Formula & System & Method & Remark & Result \\
\hline
the gas-phase protolysis MoCl5 + (CH3)3CNH2 → Mo((CH3)3CNH)Cl4 + HCl & - & PW6B95-D3(BJ)//ωB97X-D3(BJ) & the same calculation in ωB97M-V missed its lab check on transition metals' reaction enthalpies & reaction enthalpy at 298 K -32.5 kJ/mol \\
gas-phase reaction MoO2Br2 → MoO2Br + Br & - & CCSD(T)//PBE0-D3(BJ) & not checked against measurements & reaction enthalpy at 298 K 346.5 kJ/mol \\
gas-phase reaction Ir(EtCp)(cod) + H2 → IrH(cod) + EtCpH & cod: 1,5-cyclooctadiene & ωB97M(2)//PBE0-D3(BJ) & not checked against measurements & reaction enthalpy at 298 K 272.8 kJ/mol \\
gas-phase reaction TiCp2Cl2 + H2O → TiCp2Cl(OH) + HCl & - & ωB97M-V//PBE0-D3(BJ) & not checked against measurements & reaction enthalpy at 298 K 42.0 kJ/mol; Gibbs energy of reaction at 298 K and 1 bar 42 kJ/mol; Gibbs energy of reaction at 500 K and 1 bar 42 kJ/mol; Gibbs energy of reaction at 700 K and 1 bar 41 kJ/mol \\
gas-phase protolysis Ir(MeCp)(cod) + CH3OH → Ir(CH3O)(cod) + MeCpH & MeCpH: 1-methylcyclopentadiene, cod: 1,5-cyclooctadiene & PW6B95-D3(BJ)//ωB97X-D3(BJ) & the same calculation in ωB97M-V missed its lab check on transition metals' reaction enthalpies & reaction enthalpy at 298 K 186.7 kJ/mol \\
gas-phase reaction SiH3F → SiHF + H2 & - & rev-vdW-DF2//PBE0-D3(BJ) & not checked against measurements & reaction enthalpy at 298 K 185.3 kJ/mol \\
gas-phase reaction CH2CHOH → CH2CHO + H & - & CCSD(T)//PBE0-D3(BJ) & not checked against measurements & reaction enthalpy at 298 K 356.5 kJ/mol \\
the gas-phase reaction MoCl5 + SiF(OSiH3)3 → MoCl4F + SiCl(OSiH3)3 & second reactant: a molecular model of a fluoride; surface modeled: silica & CCSD(T)//ωB97X-D3(BJ) & not checked against measurements & reaction enthalpy at 298 K 51.2 kJ/mol \\